First-principles data

Crystal & Symmetry & Theory & Result \\
\hline
LiMnSb (lithium manganese antimonide) & F-43m & r2SCAN+rVV10 & calculated minimum direct band gap 1.04 eV \\
orthorhombic LuGaO3 & - & a fit to the RPA's screening (on r2SCAN's bands) & screening wave vector 1.51 Å⁻¹ \\
FeGa2Se4 (iron gallium selenide) & P-42m & r²SCAN & volume per atom 24 A^3/atom \\
TcO(SO4)·H2O & P-1 & r²SCAN & density ρ 3.28 g/cc; E_hull (compound itself excluded from the hull) 36 meV per atom; atomization energy per atom 4.40 eV per atom; density of states at the Fermi level 0.07 per eV per atom \\